aqueous cleavage of the Ge-O bond of Ge(GeH3)3-OH (a cluster model of germanium) by HF with H3O⁺, associative reaction path, 1 M etchant as a preformed complex, 3 added explicit waters by PBE0-D3(BJ)/SMD//B3LYP-D4 (remark: this method missed its lab check; the change with temperature is unreliable) → log10 of the Eyring rate per bond in s⁻¹ (80 °C, 1 mol/L of preassociated etchant) 8.4
Ge–O bond cleavage in GeH(GeH3)2–OH (germanium cluster model) by HCl in aqueous solution, associative reaction path, 1 M etchant as a preformed complex, 3 added explicit waters by PBE0-D3(BJ)/SMD//B3LYP-D4 (remark: this method missed its lab check; the change with temperature is unreliable) → log10 of the Eyring rate per bond in s⁻¹ (80 °C, 1 mol/L of preassociated etchant) 8.2
V–O bond cleavage in VO(OH)2-OVO(OH)2 (a cluster model of V2O5) by H2O2 in aqueous solution with the reagent's O–O bond left intact, explicit solvation by 3 further H2O, 1 mol dm⁻³ etchant, mechanism in which the metal first coordinates the new ligand by r2SCAN-D4/SMD//B3LYP-D4 (remark: this method missed its lab check; the change with temperature is unreliable; the metal has fewer neighbors than in many solids, so may react far more easily than its film; the metal may hold too few waters; ωB97M-V's barriers on metals are below measured ones; forms with a further bridge, which can be much lower, were left out) → log10 of the Eyring rate per bond in s⁻¹ (80 °C, 1 mol/L of etchant) 4.3
aqueous-phase reaction of HF2⁻ with the hydrogen-terminated Si10 cage that cleaves the Si(OH)-Si bond at a corner representing the (111) surface, 3 extra explicit H2O, [etchant] = 1 M, associative pathway by r2SCAN-D4/SMD//B3LYP-D4 (remark: this method missed its lab check; the change with temperature is unreliable) → log10 of the Eyring rate per bond in s⁻¹ (80 °C, 1 mol/L of etchant) 1.9
aqueous cleavage of the Si-O bond of Si(OSi(OH)3)2F-OSi(OH)3 (a cluster model of SiO2) by HF2⁻, 3 extra explicit H2O, [etchant] = 1 M, associative pathway by PBE0-D3(BJ)/SMD//B3LYP-D4 (remark: this method missed its lab check; the change with temperature is unreliable) → log10 of the Eyring rate per bond in s⁻¹ (80 °C, 1 mol/L of etchant) 4.2
aqueous cleavage of the Si-H bond of SiH-H on an edge of a ten-atom cage cut from silicon and capped with H, as on a (100) face (a cluster model of silicon) by F⁻, 3 extra explicit H2O, [etchant] = 1 M, associative pathway by PBE0-D3(BJ)/SMD//B3LYP-D4 (remark: this method missed its lab check; the change with temperature is unreliable) → log10 of the Eyring rate per bond in s⁻¹ (80 °C, 1 mol/L of etchant) -5.6
aqueous cleavage of the Si-N bond of Si(SiH3)(NH2)2-NHSiH3 (a cluster model of silicon-rich nitride) by water, extra explicit H2O: 3, medium: pure water, mechanism: associative by ωB97M-V/C-PCM//B3LYP-D4 (remark: this method missed its lab check; the change with temperature is unreliable; ωB97M-V's Si-N barriers are far below those from measured etch rates) → log10 of the Eyring rate per bond in s⁻¹ (80 °C, in pure water) 0.1, log10 of the Eyring rate per bond in s⁻¹ (160 °C, in pure water) 0.8
the aqueous cleavage of the Si-N bond of Si(OH)2F-NHSiH3 (a cluster model of silicon nitride) by HF2⁻, 3 further explicit waters, etchant at 1 mol/L, associative path by r2SCAN-D4/SMD//B3LYP-D4 (remark: this method missed its lab check; the change with temperature is unreliable; ωB97M-V's Si-N barriers are far below those from measured etch rates) → log10 of the Eyring rate per bond in s⁻¹ (80 °C, 1 mol/L of etchant) 7.4
wet-etch step in which aqueous OH⁻ breaks the Si-O bond of the SiO2 cluster model Si(OH)3-OSi(OH)3, 4 extra explicit H2O, [etchant] = 1 M, associative pathway by r2SCAN-D4/SMD//B3LYP-D4 (remark: this method missed its lab check; the change with temperature is unreliable) → log10 of the Eyring rate per bond in s⁻¹ (80 °C, 1 mol/L of etchant) 3.5
Si-N cleavage reaction in silicon nitride wet etching by aqueous H2PO4⁻ (model cluster Si(NH2)3-NH2), 3 extra explicit H2O, [etchant] = 1 M, associative pathway by ωB97M-V/C-PCM//B3LYP-D4 (remark: this method missed its lab check; the change with temperature is unreliable; ωB97M-V's Si-N barriers are far below those from measured etch rates) → log10 of the Eyring rate per bond in s⁻¹ (80 °C, 1 mol/L of etchant) 4.4, log10 of the Eyring rate per bond in s⁻¹ (160 °C, 1 mol/L of etchant) 4.2
aqueous cleavage of the Si-Si bond of SiH3-SiH3 (a cluster model of silicon) by water (helped by ethylenediamine), 3 extra explicit H2O, [etchant] = 1 M, associative pathway by ωB97M-V/C-PCM//B3LYP-D4 (remark: this method missed its lab check; the change with temperature is unreliable) → log10 of the Eyring rate per bond in s⁻¹ (80 °C, 1 mol/L of etchant) 0.5
Si-Si bond cleavage in SiHF2-SiH3 (a cluster model of silicon) by HF in aqueous solution, 3 extra explicit H2O, [etchant] = 1 M, associative pathway by LC-ωPBE-D3(BJ)/SMD//B3LYP-D4 (remark: this method missed its lab check; the change with temperature is unreliable) → log10 of the Eyring rate per bond in s⁻¹ (80 °C, 1 mol/L of etchant) -2.2
wet-etch step in which aqueous OH⁻ breaks the Ge-Si bond of the SiGe cluster model Ge(OH)2F-SiH3, 3 extra explicit H2O, [etchant] = 1 M, associative pathway by ωB97M-V/C-PCM//B3LYP-D4 (remark: this method missed its lab check; the change with temperature is unreliable; ωB97M-V's barriers for Ge and SiGe are far above those from measured etch rates) → log10 of the Eyring rate per bond in s⁻¹ (80 °C, 1 mol/L of etchant) -3.2
B-O bond-breaking reaction of water with the borosilicate glass model B(OH)2-OSi(OH)3 in aqueous solution, extra explicit H2O: 3, medium: pure water, mechanism: associative by ωB97M-V/C-PCM//B3LYP-D4 (remark: this method missed its lab check; the change with temperature is unreliable) → log10 of the Eyring rate per bond in s⁻¹ (80 °C, in pure water) 2.6, log10 of the Eyring rate per bond in s⁻¹ (160 °C, in pure water) 2.7
Ge–Ge bond scission by aqueous OH⁻ in Ge(GeH3)(SiH3)(OH)-GeH3 (SiGe cluster model), 3 extra explicit H2O, [etchant] = 1 M, associative pathway by PBE0-D3(BJ)/SMD//B3LYP-D4 (remark: this method missed its lab check; the change with temperature is unreliable; ωB97M-V's barriers for Ge and SiGe are far above those from measured etch rates) → log10 of the Eyring rate per bond in s⁻¹ (80 °C, 1 mol/L of etchant) -0.7
Ga–As bond oxidation in GaCl2(H2O)-AsH2 (GaAs cluster model) by aqueous H2O2, stepwise oxidative pathway, 1 M etchant, 3 added explicit waters by PBE0-D3(BJ)/SMD//B3LYP-D4 (remark: this method missed its lab check; the change with temperature is unreliable; B3LYP-D4 and ωB97M-V disagree, so the saddle may be misplaced; the metal has fewer neighbors than in many solids, so may react far more easily than its film; the metal may hold too few waters; ωB97M-V's barriers on metals are below measured ones) → log10 of the Eyring rate per bond in s⁻¹ (80 °C, 1 mol/L of etchant) 0.0
aqueous Si–O bond cleavage by H2O, assisted by H3PO4, in the low-k organosilicate model cluster Si(OSiH3)(CH3)2-OSiH3, 3 more waters included explicitly, 1 mol dm⁻³ etchant, proceeds directly with no adduct by LC-ωPBE-D3(BJ)/SMD//B3LYP-D4 (remark: this method missed its lab check; the change with temperature is unreliable) → log10 of the Eyring rate per bond in s⁻¹ (80 °C, 1 mol/L of etchant) -3.3, log10 of the Eyring rate per bond in s⁻¹ (160 °C, 1 mol/L of etchant) -2.1
the aqueous cleavage of the Si-N bond of Si(NH2)2(OH)-NHSiH3 (a cluster model of silicon nitride) by HF with acetic acid, 3 further explicit waters, etchant at 1 mol/L, its parts already together, associative path by ωB97M-V/C-PCM//B3LYP-D4 (remark: this method missed its lab check; the change with temperature is unreliable; probably overstates the barrier, as another protonated group would leave first; a lower path may exist; ωB97M-V's Si-N barriers are far below those from measured etch rates) → log10 of the Eyring rate per bond in s⁻¹ (80 °C, 1 mol/L of preassociated etchant) 1.3
indium silicate wet-etch step in which aqueous OH⁻ cleaves the In–O bond of the model cluster [In(OH)3-OSi(OH)3]⁻, 3 additional explicit water molecules, 1 M etchant, hydrolysis by PBE0-D3(BJ)/SMD//B3LYP-D4 (remark: this method missed its lab check; the change with temperature is unreliable; continuum solvation is poor at so high a charge; the metal has fewer neighbors than in many solids, so may react far more easily than its film; the metal may hold too few waters; ωB97M-V's barriers on metals are below measured ones; forms with a further bridge, which can be much lower, were left out) → log10 of the Eyring rate per bond in s⁻¹ (80 °C, 1 mol/L of etchant) 7.2
the aqueous cleavage of the Ga-N bond of Ga(OH)2(H2O)-NHGa(OH)2(H2O) (a cluster model of GaN) by H3PO4, 3 further explicit waters, etchant at 1 mol/L, a path on which the metal first binds the new group by r2SCAN-D4/SMD//B3LYP-D4 (remark: this method missed its lab check; the change with temperature is unreliable; the metal has fewer neighbors than in many solids, so may react far more easily than its film; the metal may hold too few waters; ωB97M-V's barriers on metals are below measured ones; forms with a further bridge, which can be much lower, were left out) → log10 of the Eyring rate per bond in s⁻¹ (80 °C, 1 mol/L of etchant) 2.8, log10 of the Eyring rate per bond in s⁻¹ (160 °C, 1 mol/L of etchant) 4.8
the aqueous cleavage of the Zr-O bond of ZrF3-OZr(OH)3 (a cluster model of ZrO2) by HF2⁻, 3 further explicit waters, etchant at 1 mol/L, a path on which the metal first binds the new group by LC-ωPBE-D3(BJ)/SMD//B3LYP-D4 (remark: this method missed its lab check; the change with temperature is unreliable; the metal has fewer neighbors than in many solids, so may react far more easily than its film; the metal may hold too few waters; ωB97M-V's barriers on metals are below measured ones; forms with a further bridge, which can be much lower, were left out) → log10 of the Eyring rate per bond in s⁻¹ (80 °C, 1 mol/L of etchant) 5.2
the aqueous oxidation of the In-Sb bond of InCl2(H2O)-SbH2 (a cluster model of InSb) by H2O2, 3 further explicit waters, etchant at 1 mol/L, multistep oxidation by ωB97M-V/C-PCM//B3LYP-D4 (remark: this method missed its lab check; the change with temperature is unreliable; B3LYP-D4 and ωB97M-V disagree, so the saddle may be misplaced; probably too high, as this functional overestimates saddles with a long O-O bond; the metal has fewer neighbors than in many solids, so may react far more easily than its film; the metal may hold too few waters; ωB97M-V's barriers on metals are below measured ones) → log10 of the Eyring rate per bond in s⁻¹ (80 °C, 1 mol/L of etchant) -6.2
acidic Ga–P hydrolysis (cluster: Ga(OH)2(H2O)-PH2, model for: GaP, etchant: aq. H3O⁺), 6 additional explicit water molecules, 1 M etchant, hydrolysis by LC-ωPBE-D3(BJ)/SMD//B3LYP-D4 (remark: this method missed its lab check; the change with temperature is unreliable; the metal has fewer neighbors than in many solids, so may react far more easily than its film; the metal may hold too few waters; ωB97M-V's barriers on metals are below measured ones) → log10 of the Eyring rate per bond in s⁻¹ (80 °C, 1 mol/L of etchant) 4.2, log10 of the Eyring rate per bond in s⁻¹ (160 °C, 1 mol/L of etchant) 5.8
aqueous oxidation of the Si-Si bond of Si(OH)3-SiH2BH3⁻ (a cluster model of boron-doped silicon) by H2O2, stepwise oxidative pathway, 1 M etchant, 3 added explicit waters by LC-ωPBE-D3(BJ)/SMD//B3LYP-D4 (remark: this method missed its lab check; the change with temperature is unreliable; a lower path may exist) → log10 of the Eyring rate per bond in s⁻¹ (80 °C, 1 mol/L of etchant) -10.1
the aqueous cleavage of the Si-Si bond of SiH(OH)-Si on an edge of a ten-atom cage cut from silicon and capped with H, as on a (100) face (a cluster model of silicon) by F⁻, 3 further explicit waters, etchant at 1 mol/L, associative path by PBE0-D3(BJ)/SMD//B3LYP-D4 (remark: this method missed its lab check; the change with temperature is unreliable) → log10 of the Eyring rate per bond in s⁻¹ (80 °C, 1 mol/L of etchant) 2.7
the aqueous oxidation of the Ge-Si bond of GeH3-SiH3 (a cluster model of SiGe) by HO2⁻, 3 further explicit waters, etchant at 1 mol/L, multistep oxidation by ωB97M-V/C-PCM//B3LYP-D4 (remark: this method missed its lab check; the change with temperature is unreliable; ωB97M-V's barriers for Ge and SiGe are far above those from measured etch rates) → log10 of the Eyring rate per bond in s⁻¹ (80 °C, 1 mol/L of etchant) 6.5
reaction of H2O2 with SiH(OH)-Si in aqueous solution (Si-Si bond oxidation, (100)-like edge of a Si10 cage cluster capped with H), stepwise oxidative pathway, 1 M etchant, 3 added explicit waters by LC-ωPBE-D3(BJ)/SMD//B3LYP-D4 (remark: this method missed its lab check; the change with temperature is unreliable) → log10 of the Eyring rate per bond in s⁻¹ (80 °C, 1 mol/L of etchant) -4.4
aqueous cleavage of the Si-O bond of Si(OH)3-OH by HF with H3PO4, associative reaction path, 1 M etchant as a preformed complex, 3 added explicit waters by LC-ωPBE-D3(BJ)/SMD//B3LYP-D4 (remark: this method missed its lab check; the change with temperature is unreliable) → log10 of the Eyring rate per bond in s⁻¹ (80 °C, 1 mol/L of preassociated etchant) 2.3, log10 of the Eyring rate per bond in s⁻¹ (160 °C, 1 mol/L of preassociated etchant) 2.3
wet-etch step in which aqueous H2F3⁻ breaks the Si-O bond of the SiO2 cluster model SiF3-OSiH3, 3 extra explicit H2O, [etchant] = 1 M, associative pathway by ωB97M-V/C-PCM//B3LYP-D4 (remark: this method missed its lab check; the change with temperature is unreliable) → log10 of the Eyring rate per bond in s⁻¹ (80 °C, 1 mol/L of etchant) 6.3
Si-Si bond cleavage in Si(OH)F2-SiH3 (a cluster model of silicon) by HF in aqueous solution, 3 extra explicit H2O, [etchant] = 1 M, associative pathway by LC-ωPBE-D3(BJ)/SMD//B3LYP-D4 (remark: this method missed its lab check; the change with temperature is unreliable) → log10 of the Eyring rate per bond in s⁻¹ (80 °C, 1 mol/L of etchant) -5.6
Ge-Ge bond cleavage by HF in the germanium cluster model Ge(GeH3)(OH)2-GeH3 in water, 3 extra explicit H2O, [etchant] = 1 M, associative pathway by PBE0-D3(BJ)/SMD//B3LYP-D4 (remark: this method missed its lab check; the change with temperature is unreliable; ωB97M-V's barriers for Ge and SiGe are far above those from measured etch rates) → log10 of the Eyring rate per bond in s⁻¹ (80 °C, 1 mol/L of etchant) -7.5
the aqueous oxidation of the Si-H bond of SiH(SiH3)2-H (a cluster model of silicon) by HO2⁻, 1 further explicit water, etchant at 1 mol/L, multistep oxidation by ωB97M-V/C-PCM//B3LYP-D4 (remark: this method missed its lab check; the change with temperature is unreliable; probably too high, as this functional overestimates saddles with a long O-O bond; with so few waters the separated reactants lie too high, so the etchant seems too reactive) → log10 of the Eyring rate per bond in s⁻¹ (80 °C, 1 mol/L of etchant) 3.3